According to RPBE, the non-symmetric 60° GB on (-3 3 -4)_1/(0 3 -1)_2 in the θ phase of CuAl2 (remark: not checked against measurements; sensitive to the k-points) has a grain boundary energy (γgb) of 0.26 J/m2.
According to RPBE//rev-vdW-DF2, AlF adsorbed on Al/Co-terminated CoAl(110) (remark: the same calculation in rev-vdW-DF2 missed its lab check) has an adsorption energy (negative values indicate binding) of -2.54 eV and a formation energy with Al(s), HF(g) and H2(g) as reference states of -2.49 eV.
According to optB88-vdW//rev-vdW-DF2, an adlayer of acac on Si-terminated CoSi2(111) (1.12 nm² cell, acac: acetylacetonate) (remark: not checked against measurements; the surface itself rearranges) has a Ē_f per adsorbate (θ = 3.6 nm⁻², zero of energy: CH4(g), H2O(g), H2(g)) of 4.23 eV.
According to transition-state theory on rev-vdW-DF2//r2SCAN+rVV10, the reaction CHO2* → H* + CO2 at a full inhibitor layer of HCOOH (bound by HCOOH → CHO2* + ½ H2; 5.6 per nm²) on clean (100)-oriented TiN surface (1.78 nm² surface unit cell) (remark: r2SCAN+rVV10 missed its lab check on layers' densities and losses) has an EA (Arrhenius) for volatile product desorption at 250 °C of 0.56 eV and a log10 of the rate coefficient for desorption of the gaseous product in s⁻¹ at 250 °C of 9.9.
At the r²SCAN level, an H atom (of a hydroxyl; nearest O at 0.991 and 1.81 Å; its O has Zn at 2.04 Å (which has 5 O), Zn at 2.05 Å (4 O), In at 2.14 Å (5 O)) at interstitial H (charge +1; as a hydroxyl; nearest metals In at 2.5 Å, Zn at 2.5 Å, Zn at 2.5 Å, Zn at 2.7 Å and In at 2.8 Å) in amorphous In-Ga-Zn-O (In:Ga:Zn = 1:1:4) (remark: such values missed their lab check, which had only other elements; a learned potential made the glass; includes a lasting rearrangement of the glass) shows a C_Q (e²qQ/h) of ²H of 0.216 MHz and an EFG asymmetry parameter η of 0.08.
At the LDA on r2SCAN+rVV10 geometries level, a T-phase (P42/nmc) HfO2 (001) film with 8 layers of metal ions and vacuum on both sides (indexing cell 3.6 Å × 3.6 Å × 5.2 Å, H2O uptake of 2 per 25 Å² per side) (remark: not checked against measurements; it may have no barrier to the lower form; sensitive to the arrangement of H; only metastable) shows an abs(E_vac(top face) − E_vac(bottom face)) of 0.00 eV.
At the DFT-LDA level, Ti/C co-doped AlN (4.17% Ti on metal sites, 4.17% C on anion sites) constrained to the flat-layered hexagonal geometry (fully relaxed, single Al46Ti2C2N46 SQS) (remark: not checked against measurements) shows an a-axis lattice constant of 3.288 angstrom and a c lattice parameter of 4.121 angstrom.
At the r²SCAN level, polar orthorhombic (Pca21) HfO2 with Ce on 6.25% of the cation sites ((001) film at -1% biaxial strain, one quasi-random Hf30Ce2O64 cell, uniform polarization reversal with the polar and spacer layers swapping roles) (remark: not checked against measurements) shows a ferroelectric switching energy barrier of 74.6 meV per formula unit, an energy of the polarization-reversed state with respect to the starting state, for a fixed dopant arrangement of 0.0 meV per formula unit and a c-axis spontaneous polarization, half the polarization change on switching of 52.7 μC cm⁻².
According to HSE06 on r2SCAN geometries, a Ga atom (bonded to 4 O; 3.79 Å from the defect) at an O vacancy (charge 0; the missing O was bonded to 3 Ga; nearest metals Ga at 1.5 Å, Ga at 1.8 Å, Ga at 2.1 Å, Ga at 3.2 Å and Ga at 3.5 Å) in amorphous oxide of In and Ga in the atomic ratio 1:5 (remark: such values missed their lab check; a learned potential made the glass; the sign means little, as η is near 1) has a quadrupole interaction constant C_Q of the ⁷¹Ga nucleus of 7.9 MHz.
At the RPBE on rescaled r2SCAN geometries level, interstitial nitrogen (N_{i}) in RhSi [Pnma] (p(N2) = 1 bar, compound formation neglected) (remark: not checked against measurements) shows a log10 of the equilibrium concentration of dissolved N in atoms per host atom at 100 °C of -37.0, a log10 of the equilibrium concentration of dissolved N in atoms per host atom at 400 °C of -22.7 and a log10 of the equilibrium concentration of dissolved N in atoms per host atom at 800 °C of -16.0.
At the r²SCAN level, an H atom (nearest O at 0.968 and 2.16 Å; its O has Ga at 2.15 Å (which has 5 O), Ga at 2.17 Å (5 O), In at 2.31 Å (5 O)) at interstitial H (charge 0; as a hydroxyl; nearest metals Ga at 2.4 Å, Ga at 2.6 Å, In at 2.7 Å, In at 2.8 Å and Ga at 2.8 Å) in amorphous oxide of In and Ga in the atomic ratio 1:1 (remark: a learned potential made the glass; this form is never the stable one in HSE06) shows a s-like net spin within the atom's PAW radius of -0.001 electrons.
According to PBE0-D3(BJ)//ωB97X-D3(BJ), the gas-phase dissociative electron attachment e⁻ + WO2H(OiPr) → WO2(OiPr) + H⁻ (remark: not checked against measurements) has a thermodynamic energy threshold E_thr at 0 K of 2.78 eV.
At the r2SCAN+rVV10 level, the reaction Ru(dmbd)(CO)3 → Ru(dmbd)(CO)2* + CO (Ru(dmbd)(CO)3 = tricarbonyl(2,3-dimethylbutadiene)ruthenium) on AlN(0001) surface terminated by NH2 on three quarters of the top Al and by NH3 on the remaining quarter (1.00 nm² surface unit cell) (remark: the polar slab has an unscreened field; the saddle may be that of another motion) shows a Ru–N separation at the saddle point for the bond that forms of 3.39 angstrom, a Ru–C separation at the saddle point for the bond that breaks of 3.26 angstrom, a lower limit of the transition-state imaginary frequency of 43 cm^-1 and a ZPE correction to the transition-state energy, relative to the separated reactants of -0.06 eV.
According to r²SCAN, Ti on a Sc site at the Σ3 (112)[1-10] symmetric tilt grain boundary of L1_2-ordered Al3Sc (area per solute atom of 1.64 nm²) (remark: not checked against measurements) has a segregation energy at the most stable site, relative to a substitutional site in bulk Al3Sc (negative = favorable segregation) of -0.45 eV.
At the RPBE on r2SCAN geometries level, Na_Ti in a-Ti42C17N41 (average over sites) (remark: not checked against measurements; a learned potential made the glass; only 1 site gave a value; sites were chosen for an easy hop of the host's atom) shows a jump barrier into an adjacent titanium vacancy of 1.10 eV and a Q − Q_self for the vacancy hop, with Ti as the self-diffusing atom (barrier difference less binding) of -0.37 eV.
At the PBEsol + Boltzmann transport with a constant mean free path level, orthorhombic Ni3Sb (relaxed using the r2SCAN functional, a the shortest axis and b the longest) (remark: not checked against measurements) shows an orbital magnetoresistance with the field perpendicular to the current (three-axis average, field × mean free path = 100 T nm) of 1.3 %, an orbital magnetoresistance with the field perpendicular to the current (three-axis average, field × mean free path = 1000 T nm) of 33 %, a relative resistivity change from orbital motion in a longitudinal magnetic field, averaged over three axes at Bℓ = 100 T nm of 0.81 % and a relative resistivity change from orbital motion in a longitudinal magnetic field, averaged over three axes at Bℓ = 1000 T nm of 17 %.
At the HSE level, P42/nmc-phase Hf0.5Zr0.5O2 whose cation sites are 6.25% Ni and whose O sites are 3.12% vacant, the vacancies compensating the dopant (fully relaxed, single Hf15Zr15Ni2O62 SQS) (remark: not checked against measurements; the tetragonal cell is distorted, and is tetragonal only on average) shows a mean optical dielectric constant of 4.51.
At the RPBE on rescaled r2SCAN geometries level, brittle cleavage parallel to the (310) crystallographic plane of NiAl [Pm-3m] (nickel and aluminum in the top layer of each fracture surface, split between planes spaced 0.90 Å apart) (remark: not checked against measurements; may be of another magnetic state) shows a relaxed work of separation W_sep in the 1×1 surface cell (both surfaces combined) of 3.85 J/m2, a rigid decohesion energy (sum over both surfaces, no relaxation) of 4.05 J/m2 and a maximum traction under rigid separation (estimated at the r2SCAN peak-traction opening) of 23.3 GPa.
According to collision-limit rate theory on PW6B95-D3(BJ)//ωB97X-D3(BJ), the gas-phase protolysis Ir(acac)(cod) + CH3OH → Ir(CH3O)(cod) + Hacac (Hacac: acetylacetone (enol), acac: acetylacetonate, cod: 1,5-cyclooctadiene) (remark: the same calculation in ωB97M-V missed its lab check on rates; no saddle was found, and the real rate may be far lower) has an upper bound on log10(k∞/cm³ molecule⁻¹ s⁻¹) at 100 °C of -28.0, an upper bound on log10(k∞/cm³ molecule⁻¹ s⁻¹) at 200 °C of -23.7, an upper bound on log10(k∞/cm³ molecule⁻¹ s⁻¹) at 300 °C of -20.8 and an upper bound on log10(k∞/cm³ molecule⁻¹ s⁻¹) at 400 °C of -18.8.
According to transition-state theory on optB88-vdW//r2SCAN+rVV10, H2 adsorbed on methylated amorphous SiO2 (a model of SiOCH), with 2.8 Si-CH3 and 1.4 OH per nm², carrying the product of O-H* + Ru(dmbd)(CO)3 → O-Ru(CO)3(dmbd·H)* (1.45 nm² cell) (remark: not checked against measurements; one patch of a glass that a learned potential made; the slab may have a lower form) has an Arrhenius parameter Ea of molecular desorption at 250 °C of 0.01 eV, a log10(k_des/s⁻¹) for molecular desorption at 150 °C of 12.4, a log10(k_des/s⁻¹) for molecular desorption at 250 °C of 12.5, a log10(k_des/s⁻¹) for molecular desorption at 350 °C of 12.5 and a log10(k_des/s⁻¹) for molecular desorption at 450 °C of 12.4.
According to harmonic transition-state theory on rev-vdW-DF2, the Langmuir–Hinshelwood step EtCp_ad + O_ad → cyclo[C(CHCH3)CHCHCHCH]_ad + OH_ad on Ir(111) (remark: this method missed its lab check on barriers; the barrier may be too low, as DFT didn't follow the whole path) has a common logarithm of the rate constant of the forward reaction in s⁻¹ per site, at 200 °C and unit coverages of 3.0, a common logarithm of the rate constant of the forward reaction in s⁻¹ per site, at 300 °C and unit coverages of 4.8, a common logarithm of the rate constant of the forward reaction in s⁻¹ per site, at 400 °C and unit coverages of 6.0 and a log10 of the reverse rate constant in s⁻¹ at 300 °C, per site at unit coverages of 2.2.
At the scalar-relativistic MP2 level, the Cr + Ir system (two neutral atoms in free space) (lowest electronic state found, relative to the separated-atom limit) (remark: not checked against measurements; lacks spin-orbit coupling, which matters here; less sure, as one determinant describes the pair poorly) shows an interaction potential at an internuclear distance of 2 Å of -1.346 eV.
According to r2SCAN ΔSCF, B on Si's site next to F on O's site in Si2N2O [Cmc21] (charge 0, atom: F with 1 Si at 1.61 Å, part of the defect) (remark: such values missed their lab check, which had only other elements) has a F 1s XPS chemical shift vs. F on the O site (q = +1) of -2.86 eV, a F 1s BE shift due to initial-state effects, relative to the F-on-O defect at q = +1 of -3.13 eV and a final-state contribution to the F 1s core-level shift relative to F on the O site in charge state +1 of 0.27 eV.
At the HSE06 on r2SCAN geometries level, an O atom (bonded to 2 In and 1 Ga; 2.61 Å from the defect) at interstitial H (charge -1; as H on metal; nearest metals Ga at 1.6 Å, Zn at 1.7 Å, Ga at 2.5 Å, Ga at 3.0 Å and In at 3.0 Å) in amorphous In-Ga-Zn-O (In:Ga:Zn = 2:3:1) (remark: such values missed their lab check; a learned potential made the glass; usually not the lowest form at this charge; includes a lasting rearrangement of the glass) shows an oxygen-17 quadrupolar coupling C_Q of 5.43 MHz.
According to CCSD(T) with measured sublimation enthalpies and rev-vdW-DF2's formation energy of the solid, the reaction Ti(C6H6)2(gas) + 4 SiHCl3(gas) ⟶ TiSi2(solid) + 2 C6H6(gas) + 2 SiCl4(gas) + 4 HCl(gas) has a heat of reaction at 298 K (ΔH) of 1.25 eV.
According to HSE06 on r2SCAN+rVV10 geometries, (In,Ta)-codoped Hf0.5Zr0.5O2 in the non-polar Pbcn phase, with In on 6.25% and Ta on 6.25% of cation sites (fully relaxed, single Hf14Zr14In2Ta2O64 SQS) (remark: not checked against measurements) has a calculated band gap Eg (counting any defect levels) of 5.80 eV.
According to r²SCAN, interstitial hydrogen (H_{i}) in OsAl [Pm-3m] (most stable position, H coordination: 2 Os + 2 Al) (remark: rough, from a coarse k-mesh) has a trace of the relaxation volume tensor of 2.9 Å³.
At the LAK level, half-Heusler MgCuSb (relaxed using the r2SCAN functional) shows a mean Fermi velocity vF of 6.56 ×10⁵ m/s.
According to rev-vdW-DF2, Ti-covered Ti5Si3(0001) surface with Si/Ti termination (atomic Ti adlayer) (1.44 nm² surface supercell) (remark: not checked against measurements; lies above a mixture of thinner and denser layers in rev-vdW-DF2; the program warned about an electronic state) has a mean energy of formation per adsorbate from Ti(s) at 12.5 per nm² of 0.07 eV.
At the r2SCAN+rVV10 level, w-Al0.83Sc0.17N:Lu with Lu at 16.7% of cation sites (zero pressure, single Al32Sc8Lu8N48 SQS realization, uniform (no nucleation or domain walls) switching through the layered hexagonal structure) shows an average volume per cation in the transition-state structure of 22.58 Å³, a c/a at the transition state of 1.264 and a calculated band gap Eg (at the transition state) of 1.97 eV.
At the PBEsol on r2SCAN+rVV10 geometries level, an unsupported 6-cation-layer HfO2 (-111) slab cleaved from the monoclinic P21/c phase (bare slab, 2 Al_Hf + 1 V_O per 44 Å² cell, Al in the 2nd cation layer) (remark: not checked against measurements) shows a solution energy relative to corundum and monoclinic HfO2 of 1.120 eV per Al and a change in E_vac(dopant side) − E_vac(far side) due to doping of -0.27 eV.
According to ωB97M-V//ωB97X-D3(BJ), the electron-induced dipolar dissociation of gaseous WH2Cl2 into Cl⁻ and WH2Cl⁺ (remark: not checked against measurements) has a thermodynamic energy threshold E_thr at 0 K of 9.31 eV.